First-principles data

Within r²SCAN molecular dynamics, the recoil ejection of Al(OH) from the surface of AlN(10-10), with one OH on each top Al and one H on each top N (kick along the outward normal to the group Al(OH) as a whole, which has 3 Al-N bonds to the surface and whose Al lies 2.16 Å below the highest atom, 0.93 nm² cell at 0 K, one trajectory after a recoil of 15.55 eV) is found to have a peak force opposing Al(OH) ejection of 6.62 eV/Å, an Al(OH) rise at max. force of 0.960 Å, a polar emission angle of Al(OH) on clearing the surface of 42 degrees, an E_trans,∥(Al(OH)) on clearing the surface of 0.76 eV, a kinetic energy of Al(OH) in its center-of-mass frame as it clears the surface of 0.06 eV and a slab kinetic energy as Al(OH) clears the surface of 2.95 eV.